Q: What does detailed balance with unit sticking on rev-vdW-DF2 give for SiCl3CH3 adsorbate on Ni-terminated δ-Ni2Si(100) (lattice axes b < a < c) (remark: this method missed its lab check on binding energies)?
A: The log10 of the desorption rate constant in s⁻¹ (200 °C) is 6.1, the log10 of the desorption rate constant in s⁻¹ (300 °C) is 7.9 and the log10 of the desorption rate constant in s⁻¹ (400 °C) is 9.1.

Task: estimate the r2SCAN meta-GGA result for charge-compensated Gd/Ge co-doped polar orthorhombic HfO2 (Pca2_1) with Gd on 12.5% and Ge on 6.25% of cation sites and vacancies on 3.12% of O sites (σ = 0, single SQS configuration, Hf26Gd4Ge2O62) (remark: not checked against measurements).
Answer: Hill bulk modulus 194 GPa and Hill shear modulus 86 GPa